* added P atom in a-Cu50Zr50, relaxed from the largest voids, site-averaged: RPBE on r2SCAN geometries (remark: not checked against measurements; a learned potential made the glass) solution energy relative to bulk P -2.22 eV
* Ag [Fm-3m], tensile loading in the [100] direction, uniaxial stress state: DFT-PBEsol (remark: past the first instability in r2SCAN) true stress at 12.5% tensile strain 8.48 GPa, true stress at 15% tensile strain 10.1 GPa, true stress at 17.5% tensile strain 11.6 GPa, true stress at 20% tensile strain 13.0 GPa, true stress at 22.5% tensile strain 14.0 GPa, true stress at 25% tensile strain 14.9 GPa
* aniline adsorbed on α-cristobalite SiO2(101) with 4.9 NH2 per nm², coverage 0.61 per nm², intact: r2SCAN+rVV10 (remark: the surface is metastable, as it has a lower form) total Bader charge summed over the adsorbate atoms, net of nuclear charge 0.00 e, ΔE_vac on adsorption 0.43 eV
* amorphous In-Ga-Zn oxide (In:Ga:Zn = 1:2:1), O atom (bonded to 1 Ga and 3 Zn at 1.88 to 2.11 Å), defect-free, quenched sample 6: LAK on r2SCAN geometries (remark: such values missed their lab check; a learned potential made the glass) oxygen-17 quadrupolar coupling C_Q 4.71 MHz
* 2H-AlN, vacant nitrogen site next to boron substituting for aluminum, charge +2, spin 1/2, about Cs symmetry, nucleus: N with 4 Al at 1.83 to 1.93 Å, 3.12 Å from the atom with the most spin, mean of 2 alike: hybrid DFT (HSE06) nitrogen-14 hyperfine interaction tensor eigenvalue closest to zero 3.59 MHz, intermediate-magnitude principal value of the ¹⁴N hyperfine tensor 3.63 MHz, ¹⁴N hyperfine A-tensor eigenvalue with the largest absolute value 7.70 MHz, core contribution to A_iso(¹⁴N) -1.19 MHz
* hydroxylated monoclinic ZrO2(-111), with 4.5 bridging OH per nm², ordered monolayer of the aminosilane C22H49NSi (O-H* + R-SiMe2(NMe2) → O-SiMe2R* + HNMe2, R = octadecyl), 2.25 molecules per nm², 1 per cell: r2SCAN+rVV10 on rev-vdW-DF2 geometries (remark: not checked against measurements; includes a rearrangement of the surface) per-molecule reaction energy ΔE_r (from the uncoated surface and gaseous reactant, ΔE_r < 0 favorable) -2.39 eV
* HfZrO4 [Pc], titanium substituting for hafnium, spin-polarized, total moment 2 μB at charge state +2 and 1 μB at charge state +1: HISS + one-dimensional multiphonon theory with HSE06 coupling (remark: the same atoms are lower as another defect; the host also self-traps holes; such values missed their lab check badly, and real capture can be far faster) direct multiphonon hole capture cross-section at 300 K, charge state +1 9.4e-17 cm²
* 4H-SiC, gallium substituting for silicon next to antisite carbon on the silicon sublattice, 4H polytype, charge 0, Cs symmetry, atom: the defect's C, with 4 C as neighbours: DFT (r2SCAN) largest eigenvalue of the on-site force-constant matrix (all other atoms held fixed) 23.4 eV/Å², middle eigenvalue of the on-site force-constant matrix with all other atoms held fixed 19.8 eV/Å², on-site force constant along the softest direction (all other atoms fixed) 17.1 eV/Å²